ordered Ge2.5Si0.5N4 (Pm) (uniaxially strained by +1% along [010]) was studied in DFT (PBEsol), where its conduction-band effective mass equals 0.29 m_0. PbCdS2 (R3m) (at 6 GPa) was studied in DFT (PBE), where its conduction-band effective mass equals 0.62 m_0. Within DFT (PBE), LaSc2LuO6 (R3) is found to have a conduction-band effective mass of 1.47 m_0. Within DFT (PBEsol), NaSr2AsI2 (P-6m2) is found to have a conduction-band effective mass of 0.20 m_0. Within DFT (PBEsol), a sheet of Hf2TeSeS2 (+1.5% biaxial strain in its plane) is found to have a conduction-band effective mass of 0.38 m_0. Within DFT (PBE), Y2GeO5 (C2/c) is found to have a conduction-band effective mass of 0.47 m_0. Within DFT (PBEsol), HfTi3O8 (Cmmm) (remark: doubtful) is found to have a conduction-band effective mass of 1.00 m_0. Within DFT (PBE), Al3SbAs2 (P3m1) is found to have a conduction-band effective mass of 0.09 m_0. Within PBE+SOC, ordered Mg0.5Cd0.5Te (P3m1) (under biaxial strain of +1.5% in the (0001) plane) is found to have a conduction-band effective mass of 0.11 m_0. Within DFT (PBE), Ag2TaSbO6 (R-3) (under +3.6% shear between [1-100] and [0001]) (remark: doubtful) is found to have a conduction-band effective mass of 0.29 m_0. Pb2HfSnO6 (I4mm) was studied in DFT (PBEsol), where its conduction-band effective mass equals 0.32 m_0. Within rev-vdW-DF2, ordered W0.5Mo0.5O3 (P21/m) (under biaxial strain of +1.5% in the (001) plane) is found to have a conduction-band effective mass of 0.65 m_0. NiPS3 (nickel hexathiohypodiphosphate) (C2/m) (under biaxial strain of +1% in the (001) plane) was studied in DFT (LDA) (remark: doubtful: the gap is so narrow that the bands may be inverted), where its conduction-band effective mass equals 1.19 m_0. Ga2InN3 (R3) (uniaxially strained by +1.6% along [0001]) was studied in DFT (r2SCAN), where its conduction-band effective mass equals 0.12 m_0. Within DFT (LDA), WSSe (Cm) (under biaxial strain of -1.6% in the (100) plane) (remark: doubtful) is found to have a conduction-band effective mass of 0.44 m_0. Within r2SCAN+D3(BJ)-ATM, MgZnHgTe3 (C222) is found to have a conduction-band effective mass of 0.11 m_0. Within DFT (r2SCAN), zinc-blende Si0.5Sn0.5 (remark: doubtful) is found to have a conduction-band effective mass of 0.14 m_0. Within DFT (PBEsol), ordered Li2Zr0.5Ti0.5SiO5 (P4mm) (under biaxial strain of +2.4% in the (001) plane) is found to have a conduction-band effective mass of 2.02 m_0. Ca4SnPbO8 (P2/m) (-3% biaxial strain in the (100) plane, other dimensions held) was studied in DFT (r2SCAN), where its conduction-band effective mass equals 0.45 m_0. Within DFT (PBEsol), YGaAl6N8 (C2/m) is found to have a conduction-band effective mass of 0.52 m_0. Within DFT (PBE), TaNb2AsO10 (Pm) is found to have a conduction-band effective mass of 1.25 m_0. Within SCAN, MgLu2O4 (I4/mmm) (remark: doubtful) is found to have a conduction-band effective mass of 0.36 m_0. Within DFT (PBEsol), Ba2ZrPbO6 (P4/mmm) (+1.2% biaxial strain in the (001) plane) is found to have a conduction-band effective mass of 0.20 m_0. Within PBE+D3(BJ), TaNb2VO10 (Pm) (uniaxially strained by -1.5% along [100]) (remark: doubtful) is found to have a conduction-band effective mass of 1.56 m_0.